{"formula": "Bi5HfLa3", "sg": "P6_3/mcm, hexagonal", "case": "crystal structure from r2SCAN", "xc": "r2SCAN+SOC", "remark": "without dispersion, so weakly bound layers or chains may lie too far apart", "mean Fermi velocity [×10⁵ m/s]": 5.68}
{"formula": "an isolated pair of neutral Ga and Cd atoms", "case": "lowest electronic state found, the interaction energy over the bare nuclei's repulsion", "xc": "scalar-relativistic r2SCAN", "remark": "not checked against measurements", "screening function (0.3 Å apart)": 0.129, "screening function (0.35 Å apart)": 0.101, "screening function (0.4 Å apart)": 0.0806, "screening function (0.45 Å apart)": 0.0652, "screening function (0.5 Å apart)": 0.0516, "screening function (0.6 Å apart)": 0.0331}